DFT results

r2SCAN ΔSCF on r2SCAN+rVV10 geometries run on pristine (010) facet of Pnma NiSi (smallest lattice constant b), surface Ni atom (bonded to 4 Si, and to Ga of the adsorbate; 0.1 Å below the adsorbate-free surface's top heavy atom) beside reacted GaMe3 (split into CH3Ga (on Ni and Si) and 2 × CH3 (on Si)), coverage = 0.89/nm2 (remark: its lab check passed, but had no case like this; the thin slab distorts; the surface is metastable, as it has a lower form; other products may be lower) finished: Ni 2p3/2 core-level shift with respect to the substrate line = -0.57 eV, initial-state component of the Ni 2p3/2 binding energy shift with respect to the substrate line = -0.62 eV, ΔBE_final(Ni 2p3/2) vs. substrate peak = 0.05 eV